Hf3SiC [Cmcm] | r2SCAN meta-GGA | elastic constant (C11) 263 GPa | elastic constant (C12) 135 GPa | elastic constant (C13) 116 GPa | elastic constant (C22) 243 GPa | elastic constant (C23) 99.9 GPa | elastic constant (C33) 347 GPa
Lu(OH)2Cl [P21/m] | r2SCAN+rVV10 | electrons per atom (filled shells, Lu 5d) 1.2 | band centre from the valence band top (filled shells, Lu 5d) -3.03 eV | electrons per atom (filled shells, Lu 4f) 14 | band centre from the valence band top (filled shells, Lu 4f) -2.06 eV | electrons per atom (filled shells, O 2p) 5.0 | band centre from the valence band top (filled shells, O 2p) -3.07 eV
CsAgMnCl4 [P21/m] | r2SCAN+U+rVV10 shifted to the HSE06 gap | refractive index at 589 nm (along b) 1.76 | refractive index at 589 nm (at 37° from c) 1.77 | refractive index at 589 nm (at 51° from a) 1.80
UCe2Na3Se6 [C2/m, #12] | r2SCAN+rVV10 | computed band gap 0.44 eV
IrS2Br [R-3m, #166] | r2SCAN shifted to the HSE06 gap | refractive index at 589 nm (across c) 3.34 | refractive index at 589 nm (along c) 6.64
MnCo3B4 [Pm] | r2SCAN meta-GGA | log moment slope with log volume 3.79 | hydrostatic bulk modulus 264 GPa
Al2Zn3Ag2 [C2/m, #12] | r2SCAN meta-GGA (remark: metallic, and in good metals electrons carry most of the heat) | bulk over shear modulus 4.52 | longitudinal sound speed 4.10 km/s | transverse sound speed 1.70 km/s | mean sound speed 1.92 km/s | Debye temperature 228 K | minimum lattice thermal conductivity 0.67 W/(m K)
MgMnO(PO4) [Cc] | r2SCAN+U | electron mass (at 9° from the normal to the ab plane) 1.5 m_e | electron mass (at 9° from a) 2.0 m_e